1. α-cristobalite SiO2(101) slab bearing 4.9 single silanols (≡Si-OH) per square nanometer of surface, band of the bend of OH bonded to La (one mode per cell) at the reacting site before the step La-O-H* + Hf(NMe2)4 → La-O-Hf(NMe2)3* + HNMe2 (earlier: LaCp3 binds at O-H and loses Cp as CpH, then H2O replaces the grafted group's Cp with OH, releasing CpH (twice)), 1.6 nm² per periodic cell: r2SCAN+rVV10 (remark: other bonds also changed, which the equation doesn't show; less sure, as it couples to atoms that were held) share of the named motion in the band 67 %
2. Si(100)-(2×1):H with one H bonded to each Si of every dimer, band of the skeletal bend at CH bonded to two C (mixed with the C-C stretch of CH bonded to two C; 2 modes per cell) at the reacting site after the step Si-H* + SiPh(OMe)3 → Si-SiPh(OMe)2* + MeOH, 1.2 nm² per periodic cell: r2SCAN+rVV10 (remark: the product may have lower forms) share of the named motion in the band 44 %
3. Ru(0001), with a quarter layer of O in hcp hollows (2×2), band of the antisymmetric deformation of CH3 bonded to N (mixed with the antisymmetric deformation of CH3 bonded to Si; the 2nd highest in wavenumber of 3 such; 2 modes per cell) at the reacting site after the step SiMe3(NMe2) → SiMe3* + NMe2*, 1.0 nm² cell: r2SCAN+rVV10 (remark: the product may have lower forms) share of the named motion in the band 67 %
4. β-Si3N4(0001) with 6.0 NH2 and 6.0 NH per nm², band of the bend of CH bonded to two C and Ru (mixed with the C-C stretch of CH bonded to two C and Ru; the highest in wavenumber of 4 such; one mode per cell) at the reacting site after the step N-H* + Ru(EtCp)(dmpd) → N-Ru(EtCp)* + Hdmpd (dmpd = 2,4-dimethylpentadienyl), 1.5 nm² cell: r2SCAN+rVV10 (remark: the product may have lower forms) share of the named motion in the band 49 %
5. bare Mo(110), band of the bend of CH bonded to two C and Mo (the 3rd highest in wavenumber of 3 such; 2 modes per cell) at the reacting site after the step C5H5* → C5H4* + H* (earlier: Cp is adsorbed alone), 1.1 nm² cell: r2SCAN+rVV10 (remark: the product may have lower forms) share of the named motion in the band 66 %
6. InGaZnO4 (amorphous, surface OH: 6.9 nm⁻²), band of the torsion of OH bonded to Ga (mixed with the bend of OH bonded to In and Zr; 2 modes per cell) at the reacting site after the step O-ZrCl3* + H2O → O-ZrCl2(OH)* + HCl (earlier: ZrCl4 binds at O-H and loses Cl as HCl), 1.2 nm² per periodic cell: r2SCAN+rVV10 (remark: one small patch, and a learned potential made the glass; other bonds also changed, which the equation doesn't show; the product may have lower forms) share of the named motion in the band 39 %